Computed values

Q: What does r2SCAN give for a Re_Al center in Al7ScN8 (Cm) (ordered alloy, Wyckoff position 2a, coordinated by 4 N at an average distance of 1.91 Å) (remark: this charge state isn't settled)?
A: The rhenium Bader net charge at a total defect charge of +1 is 1.65 e, the rhenium Bader net charge at a total defect charge of 0 is 1.30 e, the rhenium Bader net charge at a total defect charge of -1 is 0.91 e, the rhenium Bader net charge at a total defect charge of -2 is 0.43 e and the rhenium Bader net charge at a total defect charge of -3 is -0.11 e.